Calculated properties

[HISS] Ga_As centre near the interface of HfO2-capped GaAs(110), 7.3 Å deep in GaAs, measured from interface 1 (upper (110) face of GaAs against HfO2), 4 Ga neighbours (remark: one site in one model; one charge is only metastable; the same calculation in HSE06 missed its lab check): thermodynamic charge-state transition energy (+2/+1) from the valence band top of GaAs = -0.19 eV
[TASK] As dangling bond (backed by two Ga and one Al) with added NH2 near the interface of Al2O3 on As-terminated GaAs(001), 1.0 Å into GaAs from its As-terminated (001) underside, which forms interface 2 with Al2O3 (remark: one site in one model; one charge is only metastable; a lower structure may be missing; the passivant also bonds to other atoms; includes a wider rearrangement of the stack; the same calculation in HSE06 missed its lab check): thermodynamic charge-state transition energy (+2/+1) from the valence band top of GaAs = -0.14 eV, thermodynamic charge-state transition energy (+2/0) from the valence band top of GaAs = -0.92 eV, thermodynamic charge-state transition energy (+1/0) from the valence band top of GaAs = -1.70 eV